DFT results

ωB97X-D3(BJ) run on gaseous ZrCl4(NH3), name: amminetetrachlorozirconium finished: Hirshfeld charge on the Zr atom = 0.56 e, Hirshfeld charge on each Cl atom = -0.20 e, Hirshfeld charge on the ammine ligand = 0.25 e
ωB97M-V//ωB97X-D3(BJ) run on anion dissociation (AlH2(NiPr2)⁻ → AlH(NiPr2)⁻ + H, gas phase) (remark: not checked against measurements; the ion is at best metastable) finished: dissociation energy at 0 K = 2.39 eV
RPBE//r2SCAN+rVV10 run on clean (111) facet of Cu, reaction C6H13S* → C6H13* + S* at a full inhibitor layer of hexanethiol (bound by HexSH → C6H13S* + ½ H2; 6.1 per nm²), in-plane cell area 1.48 nm² (remark: r2SCAN+rVV10 missed its lab check on layers' densities and losses) finished: activation barrier = 1.60 eV
ωB97M-V//r2SCAN+rVV10 run on amorphous SiO2 with 4.1 OH per nm², reaction Mo(cht)(CO)3 → Mo(cht)(CO)2* + CO (Mo(cht)(CO)3 = tricarbonyl(cycloheptatriene)molybdenum) at a full inhibitor layer of butylphosphonic acid (bound by BuPO3H2 + OH* → PC4H10O3* + H2O; 3.4 per nm²), less one molecule per cell,, 1.45 nm² cell (remark: not checked against measurements; a spectator ligand has slipped on or left its metal; from a constrained structure, not a true saddle; one patch of a glass that a learned potential made; the slab has a lower form) finished: transition-state energy (relative to the separated reactants) = 1.20 eV, activation barrier (from the adsorbed state) = 1.98 eV, shift of the transition-state energy by the inhibitor (inhibited less uninhibited surface, each at its best site) = 0.85 eV
vdW-DF2 run on CH2 adsorbed on bare cubic TaN(100), distorted, coverage 0.65 per nm², intact (remark: the same calculation in r2SCAN+rVV10 missed its lab check; the clean slab has a lower form in this method; the thin slab distorts; the surface is metastable, as it has a lower form) finished: adsorption energy (negative if bound) = -4.06 eV
ωB97M-V/SMD//B3LYP-D4 with no outer waters run on aqueous conversion of [MnCl(H2O)5]⁺ (octahedral, sextet) to [MnCl(H2O)4]⁺ (trigonal bipyramidal, sextet), any H2O consumed or released counted as liquid water (remark: not checked against measurements) finished: standard Gibbs energy change at 25 °C = 10.9 kJ/mol
DFT (r2SCAN) run on non-crystalline In–Ga–Zn oxide with [In]:[Ga]:[Zn] = 5:1:6, Ga atom (bonded to 4 O at 1.83 to 1.90 Å), defect-free quenched configuration #3 (remark: such values missed their lab check; a learned potential made the glass) finished: quadrupole coupling C_Q of ⁷¹Ga = 17.0 MHz, field-gradient asymmetry η = 0.13
RPBE//rev-vdW-DF2 run on reaction Mo(PF3)6(gas) + 2/3 Si3H8(gas) ⟶ MoSi2(solid) + 6 PF3(gas) + 8/3 H2(gas) (remark: this method missed its lab check, putting depositions too far uphill) finished: electronic reaction energy = 0.31 eV, reaction free energy with each gas at 1 bar (200 °C) = -5.00 eV, reaction free energy with each gas at 1 bar (300 °C) = -6.00 eV, reaction free energy with each gas at 1 bar (400 °C) = -6.98 eV
r2SCAN+rVV10 run on free-standing Hf0.5Zr0.5O2 slab (parent phase: tetragonal P42/nmc, orientation: (110), cation layers: 8), Miller indices referred to a 3.6 × 3.6 × 5.2 Å cell, alternating Hf and Zr planes, 2 H2O adsorbed per 26 Å² cell on each surface (remark: not checked against measurements; it may have no barrier to the lower form; only metastable) finished: mean bond length in cation layer 1 (counted from the surface, mean of both faces) = 2.192 Å, mean bond length in cation layer 2 (counted from the surface, mean of both faces) = 2.129 Å, mean bond length in cation layer 3 (counted from the surface, mean of both faces) = 2.156 Å, mean bond length in cation layer 4 (counted from the surface, mean of both faces) = 2.149 Å
rev-vdW-DF2 run on Al(CH3)Br adsorbed on Al/Sc-terminated Al3Sc(111) finished: shortest bond from adsorbate Al to surface Al = 2.67 Å, shortest bond from adsorbate Al to surface Sc = 3.00 Å, shortest bond from adsorbate Br to surface Sc = 2.76 Å, Al-Br bond length within the adsorbate = 2.46 Å, Al-C bond length within the adsorbate = 1.96 Å, C-H bond length within the adsorbate = 1.10 Å
r2SCAN+rVV10 run on 5-layer stack of BN in Ab Ca Ab Bc Cb stacking, site order: bottom to top, uppercase = anion (remark: not checked against measurements) finished: computed band gap = 4.70 eV
harmonic transition-state theory on RPBE//rev-vdW-DF2 run on surface reaction TaF5_ads + Si_ads → TaF4_ads + SiF_ads on Si-terminated TaSi2(10-12) finished: log10 of the forward rate constant in s⁻¹ (200 °C, per site at unit coverages) = 2.7, log10 of the forward rate constant in s⁻¹ (300 °C, per site at unit coverages) = 4.4, log10 of the forward rate constant in s⁻¹ (400 °C, per site at unit coverages) = 5.6, log10 of the backward rate constant in s⁻¹ (300 °C, per site at unit coverages) = 0.8
rev-vdW-DF2 run on reaction Co(tmeda)(C2H5)Cl* + H* → Co(tmeda)Cl* + C2H6* on Al/Co-terminated CoAl(110), tmeda: tetramethylethylenediamine (remark: this method missed its lab check; the program warned about an electronic state) finished: activation barrier from the separately adsorbed reactants = 1.14 eV
PBE0-D3(BJ) run on gas-phase reaction Al(C2H5)2(hfac) → AlH(C2H5)(hfac) + C2H4, hfac: hexafluoroacetylacetonate (remark: not checked against measurements) finished: reaction enthalpy at 298 K = 138.6 kJ/mol, reaction entropy at 298 K and 1 bar = 159 J/(mol K)
HSE06 on r2SCAN geometries run on amorphous In-Zn-O with In:Zn = 5:1, Zn atom (bonded to 4 O; 3.56 Å from the defect) at an O vacancy holding two H (charge +2; as one H on metal and a hydroxyl; the missing O was bonded to 4 In and 1 Zn; nearest metals Zn at 2.0 Å, In at 2.3 Å, In at 2.6 Å, In at 2.7 Å and In at 2.8 Å) (remark: such values missed their lab check; a learned potential made the glass) finished: quadrupole coupling C_Q of ⁶⁷Zn = 19.0 MHz
scalar-relativistic r2SCAN run on isolated neutral Fe–Ge diatomic system, lowest electronic state found, unrestricted calculation finished: net number of unpaired spins (1.3 Å apart) = 2, net number of unpaired spins (1.4 Å apart) = 2, net number of unpaired spins (1.5 Å apart) = 2, net number of unpaired spins (1.6 Å apart) = 2